Compound  Case  Theory  Remark  Joint adsorption energy of both molecules prior to reaction, with negative values for bound states [eV]  E$_{rxn}$, isolated reactants to isolated products [eV]  Energy of the adsorbed products relative to the separated reactants, before desorption [eV]  Energy of the desorbed gaseous product relative to its adsorbed state [eV]
β-Si3N4(0001) with 6.0 NH2 and 6.0 NH per nm²  etch step (*N)2(*NH)SiF + HF(g) + iPrOH(g) → (*N)2SiF2···*NH2 + CH3(CH(CH3)(OH))(g) (HF adding across the Si-N back bond (to *NH), with iPrOH as the proton's relay), 1.50 nm² cell  rev-vdW-DF2//r2SCAN+rVV10  not checked against measurements  -1.29  0.18  -0.47  0.66